First-principles data

chalcopyrite cadmium silicon phosphide, substitutional antimony on the phosphorus site (Sb_P), site fraction 1/16
functional: r2SCAN+D3(BJ)-ATM+SOC
remark: doubtful: it includes the strain energy of another functional's geometry
substitution energy: 1.09 eV

BaPtTeO6 (P312)
functional: SevenNet-l3i5 (machine-learned potential)
bulk modulus: 89 GPa

AlB2-type scandium diboride, substitutional fluorine on the boron site (F_B), site fraction 1/16
functional: r2SCAN+SOC
density of states within about 0.4 eV of the Fermi level: 0.266 states/eV per atom

Mo4Si3V (I4/mcm, no. 140)
functional: vdW-DF3-opt2
remark: doubtful: it includes the strain energy of another functional's geometry
formation energy: -0.45 eV per atom

MoS4Ta (R3m, no. 160), neutral hydrogen interstitial (H_i), 24-atom simulation cell, with respect to the elemental phases
functional: HSE06+D3(BJ)
remark: doubtful: it includes the strain energy of another functional's geometry
formation energy: -0.66 eV

Ti3GaC (Cmcm)
functional: DFT (PBEsol)
volume: 13.7 Å³ per atom

Ca3Ir4Si4 (I-42m, no. 121), substitutional silver on the iridium site (Ag_Ir), site fraction 1/12
functional: HSE06 hybrid DFT
density of states within about 0.4 eV of the Fermi level: 0.282 states/eV per atom

AlAu3Ba4 (Pmm2, no. 25)
functional: r2SCAN+SOC
density of states within about 0.4 eV of the Fermi level: 0.741 states/eV per atom

Ag3Mg4 (I4/mmm, no. 139), (100) facet, 6.6-Å-thick slab
functional: MACE-MPA-0 (machine-learned potential)
surface energy: 0.91 J/m²

NiSi4Ta2Ti (Pmm2, no. 25), substitutional hafnium on the titanium site (Hf_Ti), site fraction 1/4
functional: r2SCAN meta-GGA
remark: doubtful: it relaxed to a cell whose proportions differ from the given one's by over 8%
density of states within about 0.4 eV of the Fermi level: 0.448 states/eV per atom

Ni4Sn2YZn (R-3m, no. 166), (11-20) facet, 6.3-Å-thick slab
functional: GAM
remark: doubtful
density of states within about 0.2 eV of the Fermi level: 0.635 states/eV per atom

BeS2Se2Zn3 (Cmm2, no. 35)
functional: HSE06 hybrid DFT
shear modulus (Hill average): 37.15 GPa
Young's modulus (Hill average): 95.24 GPa
energy of mixing from BeZn3Se4 and BeZn3S4 in the P-43m structure: 10.87 meV/atom
Poisson's ratio (Hill average): 0.282
longitudinal speed of sound in a polycrystal: 5.242 km/s
transverse speed of sound in a polycrystal: 2.889 km/s